Simulation summary

| Compound | Symmetry | System | Theory | Remark | Maximum zone-center phonon frequency (no LO-TO splitting) [cm⁻¹] |
|---|---|---|---|---|---|
| MgHg2Se2Te | Imm2 | - | PBEsol | without LO-TO splitting | 275 |
| Y₃Fe₂Zn | P4/mmm | - | r²SCAN | doubtful: it relaxed to a cell whose proportions differ from the given one's by over 8%; without LO-TO splitting | 187 |
| alpha-bismuth(III) oxide | - | - | r²SCAN | without LO-TO splitting | 543 |
| SrCuO₆I | P312 | +1.5% uniaxial strain along [1-100] | HISS | without LO-TO splitting | 776 |
| Tl₃Cd₂Cl₇ | I4/mmm | - | SevenNet-0 (machine-learned potential) | without LO-TO splitting | 218 |
| L12 ZrPt3 | Pm-3m | -0.75% biaxial strain in the (001) plane | r²SCAN | without LO-TO splitting | 176 |
| Cs₂HgI | Cmcm | on the lattice of Cs2HgBr | PBEsol | without LO-TO splitting | 84 |
| bismuth tribromide | C2/m | - | rVV10 | without LO-TO splitting | 158 |